Calculated properties

Formula & Symmetry & Case & Functional & Remark & Result \\
\hline
near-interfacial V_O in an amorphous Al$_2$O$_3$/InGaZn$_4$O$_7$ bilayer, both layers amorphous & - & 5.1 Å into the amorphous Al2O3 from interface 2, total charge +2, reaction: H in the O vacancy + H on a nearby anion → the vacancy + H2 & hybrid DFT (HSE06) & one path at one site in one model; may include a change elsewhere in the stack; not checked against measurements & E$_a$ (forward) 1.32 eV; E$_a$,rev 1.12 eV; energy of reaction (final minus initial state) 0.21 eV \\
loss of one O atom from adsorbed MoOF$_2$ to the Mo(111) surface, leaving MoF$_2$* and O* & - & - & rev-vdW-DF2 & this method puts whole depositions too far uphill & surface reaction energy ΔE, each adsorbate in its own cell 0.13 eV \\
regular O atom near the a-Al$_2$O$_3$/a-InGaZnO$_4$ interface & - & 3.8 Å into the amorphous InGaZnO4 from interface 1, total charge +1, reaction: O-H → H on another O, sought towards the channel's middle & HSE06 + transition-state theory with a kT/h prefactor & one path at one site in one model; not checked against measurements & decadic logarithm of the ZPVE-corrected rate constant of the reverse reaction in s⁻¹ at 125 °C -0.5; decadic logarithm of the ZPVE-corrected rate constant of the reverse reaction in s⁻¹ at 400 °C 5.2 \\
B-ditantalum pentoxide & #15 & interstitial palladium (Pd$_\text{i}$) & DFT (r2SCAN) & - & closest palladium–oxygen distance, charge state +4 1.95 Å; closest palladium–oxygen distance, charge state +3 1.99 Å; closest palladium–oxygen distance, charge state +1 2.03 Å; closest palladium–oxygen distance, charge state 0 1.99 Å \\
isolated Cu atom adsorbed on the basal plane of single-layer 1T-HfS$_2$ & - & - & transition-state theory on PBEsol with r²SCAN+rVV10's prefactor & the same calculation in r2SCAN+rVV10 missed its lab check on barriers & hop frequency per pathway in the easiest direction at 25 °C 130 s⁻¹; hop frequency per pathway in the easiest direction at 100 °C 16000 s⁻¹; hop frequency per pathway in the easiest direction at 250 °C 3.9e+06 s⁻¹; hop frequency per pathway in the easiest direction at 400 °C 8.2e+07 s⁻¹ \\
Si$_{0.75}$Ge$_{0.25}$(001)-2×1:H & - & reaction H* + H* → H2(g) (recombinative desorption) at the two atoms of one dimer (Si-H and Si-H), surface supercell of 2.41 nm² & RPBE//r²SCAN+rVV10 & r2SCAN+rVV10 missed its lab check on barriers; one random arrangement of the alloy & E$_a$ 2.52 eV; E$_a$,rev (from adsorbed products) 0.70 eV \\
P6₃mc phase of GaN with 1.39% of its nitrogen atoms replaced by sulfur (6.1×10²⁰ cm⁻³) & - & regularly spaced neutral dopants, constrained to the pristine r2SCAN cell, no SO coupling & TASK on r²SCAN geometries & not checked against measurements & number of delocalised electrons contributed per dopant 1 \\
4H-carborundum & - & bismuth–vacancy pair moving on the silicon sublattice, path: the lowest for long-range travel within one plane, charge -2 & DFT-PBEsol & a rival form or path lies close; the supercell may bias an open shell's anisotropy; not checked against measurements & strain derivative of the migration barrier for biaxial strain in the (001) plane (tensile positive) 40 meV/%; min. dE_m/dε over orientations (uniaxial stress ∥ [100], tensile ε > 0) -69 meV/%; maximum strain derivative of the migration barrier over orientations, uniaxial stress along [100] (tensile strain positive) 174 meV/% \\